Computed values

At the PBEsol on r2SCAN geometries level, vacancy-assisted Ga migration in Mo₃Si (Pm3̄n) (substitutional on the Mo site, paired with V_Mo) (remark: not checked against measurements; an upper bound; activation energies built on it missed their lab check) shows a migration barrier (in all three dimensions) of 2.44 eV and a top of the highest hop in which the guest moves (above the lowest guest-vacancy pair) of 1.04 eV.
At the r2SCAN+rVV10 level, the band of the bend of OH bonded to two Al and Ru (the 3rd highest in wavenumber of 3 such; 2 modes per cell) at the reacting site after the step O-H* + Ru(EtCp)2 → O-Ru(EtCp)* + EtCpH on hydroxylated α-Al₂O₃(0001) slab bearing 15.3 bridging OH per square nanometer of surface (slab model with a cell area of 1.4 nm²) (remark: not checked against measurements; the product may have lower forms) shows an infrared intensity (per cell, field normal to the surface) of 29 km/mol.